Computed values

MgSbS₂Cl (C2/m) by r²SCAN+SOC → magnitude of the valence-band spin splitting 0.00 meV, α (VB spin splitting) 0.00 eV Å, spin-orbit-induced spin splitting in the conduction band 0.00 meV, conduction-band spin-splitting constant α 0.00 eV Å
dilithium 4,4'-biphenyldicarboxylate (C₁₄H₈Li₂O₄) by r²SCAN+SOC → magnitude of the valence-band spin splitting 0.00 meV, α (VB spin splitting) 0.00 eV Å, spin-orbit-induced spin splitting in the conduction band 0.00 meV, conduction-band spin-splitting constant α 0.00 eV Å
NbRb₂O₃F (I4mm) by r²SCAN+SOC → magnitude of the valence-band spin splitting 0.00 meV, spin-orbit-induced spin splitting in the conduction band 0.00 meV
GaNa₃B₄O₉ (P2₁/m) by r²SCAN+SOC → magnitude of the valence-band spin splitting 0.00 meV, α (VB spin splitting) 0.00 eV Å, spin-orbit-induced spin splitting in the conduction band 0.00 meV, conduction-band spin-splitting constant α 0.00 eV Å